| compound | symmetry | case | functional | result |
|---|---|---|---|---|
| rhombohedral Hf2CN | R-3m | - | DFT (PBEsol) | D(E) averaged from about 0.2 eV below to about 0.2 eV above E_F 0.227 states/eV per atom; mean magnitude of the group velocity on the Fermi surface 8.856 10⁵ m/s |
| scandium(III) telluride | - | free-standing 2D crystal | hybrid DFT (HSE06) | electron affinity 4.47 eV |
| rhombohedral Ni2HfTiO6 | R3 | ε_biax = +1.6% in the (0001) plane | mBJ | net magnetization 0.40 μ_B/atom |
| HfTiV2N4 | P2/m | +3% biaxial strain in the (001) plane | DFT (PBEsol) | D(E) averaged from about 0.2 eV below to about 0.2 eV above E_F 0.562 states/eV per atom; strain energy E_s 26.53 meV per atom; average in-plane stress (σ_xx + σ_yy)/2 (tensile > 0) 14.77 GPa |